Computed values

formula, symmetry, case, theory, result
orthorhombic Au2Ag, "Immm, orthorhombic", "(0 1 0) slab, thickness t = 6.1 Å", PW91, density of states within about 0.2 eV of the Fermi energy 0.306 states/eV per atom
tetragonal ordered BaZr0.5Ti0.5O3, "P4mm, tetragonal", "oxygen-site arsenic (next to 1 Ti), 1 out of 24", DFT-r2SCAN, total spin moment ms of the cell 1 μ_B; largest single-site spin moment (m_max) 0.323 μ_B